Calculations on the etch step (*Ge)(*GeH)2Ge• + NF3(g) → (*Ge)(*GeH)2GeF + NF2(g) (the dangling bond taking F from NF3) on Ge(110), with one H on each top Ge atom (1.36 nm² cell) with RPBE//r2SCAN+rVV10 (remark: r2SCAN+rVV10 missed its lab check on barriers; semilocal DFT tends to lower or remove radicals' barriers) yield an E_a (from the adsorbed state) of 0.14 eV, a saddle-point energy relative to the separated-reactant asymptote of 0.22 eV, an activation energy of the reverse reaction starting from the adsorbed products of 2.23 eV and a maximum energy increase from any state to any later state along the reaction path, counting desorption of 0.22 eV.
Calculations on the etch step (*N)2SiF2 + HF(g) + NH3(g) → (*N)SiF3 + *NH + NH3(g) (HF breaking the Si-N back bond, with NH3 as the proton's relay; once the site has reacted with 1 HF) on amorphous Si3N4 slab bearing 4.3 NH2 and 4.3 NH per square nanometer of surface (Si site, starting coordination 2 F (1.59, 1.60 Å) + 2 N (1.71, 1.73 Å), rupture of the 1.71 Å bond, lateral cell area 1.16 nm²) with RPBE//r2SCAN+rVV10 (remark: r2SCAN+rVV10 missed its lab check on barriers; a lower path may exist; its edge-sharing tetrahedra may be unusually reactive; one patch of a glass that a learned potential made; one site of one small amorphous model; the surface is metastable, as it has a lower form) yield an E_a (from the adsorbed state) of 1.13 eV, a saddle-point energy relative to the separated-reactant asymptote of 0.67 eV and an activation energy of the reverse reaction starting from the adsorbed products of 1.13 eV.
With HSE06-D3(BJ)//r2SCAN+rVV10, we obtain for the reaction O-Fe(iPr-amd)* + HCOOH → O-Fe(O2CH)* + HiPr-amd (co-reactant's ligand exchange; following O-H* + Fe(iPr-amd)2 → O-Fe(iPr-amd)* + HiPr-amd; the grafted Fe is bonded to one O and one OH of the surface; iPr-amd = N,N'-diisopropylacetamidinato) on α-cristobalite SiO2(101) with 4.9 single silanols per nm² (1.63 nm² cell) (remark: r2SCAN+rVV10 missed its lab check on barriers; a lower path may exist) an E_a from the adsorbed state of 0.12 eV, a ΔE_TS with reactants at infinite separation as reference of -0.60 eV, a reverse reaction barrier relative to the adsorbed product state of 0.56 eV and an energetic span δE, max(E_j − E_i) with state j after state i, desorption included of 1.34 eV.
Calculations on the reaction Si-H* + AlH3(NMe3) → Si-AlH2(NMe3)* + H2 (ligand exchange on a hydrogen-ended surface) on hydrogen-passivated Si(100)-2×1 surface with one H bonded to each dimer Si atom (1.18 nm² supercell) with rev-vdW-DF2//r2SCAN+rVV10 (remark: not checked against measurements) yield an activation energy E_a measured from the adsorbed state of 1.13 eV, a saddle-point energy relative to the reactant asymptote of 0.68 eV and a reverse barrier height measured from the adsorbed product state of 1.24 eV.
Calculations on the ligand transfer F* + Al(C2H5)3 → C2H5* + AlF(C2H5)2, which hands C2H5 to a top Al atom (originally bonded to 2 O and 2 F) on a-Al2O3 surface, F surface density 7.2 nm⁻² (1.11 nm² surface cell) with HSE06-D3(BJ)//r2SCAN+rVV10 (remark: r2SCAN+rVV10 missed its lab check on barriers; a higher saddle may lie on the way; one patch of a glass that a learned potential made; the surface is metastable, as it has a lower form) yield an E_a from the adsorbed state of 0.65 eV, a saddle-point energy relative to the separated reactants of -1.23 eV and an activation energy of the reverse reaction, measured from the adsorbed products of 0.17 eV.
Calculations on the reaction OH* + N2H4 → NHNH2* + H2O (surface group's replacement) on hydroxylated wurtzite ZnO(0001) surface with a bridging OH density of 5.6 nm⁻² (1.08 nm² surface cell) with ωB97M-V//r2SCAN+rVV10 (remark: not checked against measurements; a more strongly bound state lies off this path; the polar slab has an unscreened field; the product isn't quite the equation's) yield an E_a from the adsorbed state of 0.29 eV and an energetic span δE, max(E_j − E_i) with state j after state i, desorption included of 1.23 eV.
Calculations on the etch step SOCl2(g) → Cl (on 1 Ga) + SOCl (on 1 As) (SOCl2 breaking its S-Cl bond) on bare GaAs(110) (1.35 nm² cell) with r2SCAN+rVV10 (remark: not checked against measurements; a lower path may exist) yield an E_a (from the adsorbed state) of 0.10 eV, a saddle-point energy relative to the separated-reactant asymptote of -0.53 eV, an energy barrier for the reverse reaction of 1.18 eV and an overall energy barrier (largest rise from any state to a later one) of 0.10 eV.
Calculations on the etch step *Ga + *OH + HBr(g) → *Ga-Br + H2O(g) (HBr turning OH into H2O) on hydroxylated β-Ga2O3(010), with 5.8 terminal OH and 5.8 bridging OH per nm² (1.37 nm² cell) with r2SCAN+rVV10 (remark: not checked against measurements; a barrierless path may exist; a higher saddle may lie on the way; the saddle covers only a later part of the step) yield an activation energy barrier with the start of the path taken as zero of 0.21 eV and a saddle-point energy relative to the separated-reactant asymptote of -0.87 eV.